Formula	Space group	Case	Theory	Remark	Hf-177 isotropic HFCC [MHz]	¹⁷⁷Hf dipolar HFC A_dip (A∥ = A_iso + 2A_dip) [MHz]
HfO2	Pca21	Zr on Hf's site next to a vacancy of O, charge -1, spin 1/2, on the O site with 4 Hf at a mean 2.18 Å, about C1 symmetry, nucleus: Hf with 7 O at 2.04 to 2.22 Å, 3.93 Å from the atom with the most spin	DD-PBE0 on HSE06 geometries	hardly checked against measurements for such a metal; the electron may be partly the host's own; the orbital term is left out, and may be large; the isotropic part lacks core polarization	8.70	0.41